formula; case; method; remark; binding energy of the W 4f7/2 photoemission line (zero at the Fermi level, calibrated using one measured line) [eV]; W 4f7/2 binding energy shift relative to the substrate peak [eV]; W 4f7/2 initial-state shift vs. the substrate line [eV]; W 4f7/2 XPS shift due to final-state effects, measured from the substrate's own peak [eV]
bare W(110); "surface W atom (bonded to 10 W, and to Cl and W of the adsorbate; 0.1 Å above the adsorbate-free surface's top heavy atom; one of 4 alike) beside reacted WCl6 (split into Cl4W (on W) and 2 × Cl (on W)), coverage 0.88 per nm²"; r2SCAN ΔSCF on r2SCAN+rVV10 geometries; "its lab check passed, but had no case like this; other products may be lower"; 31.38; -0.01; 0.13; -0.14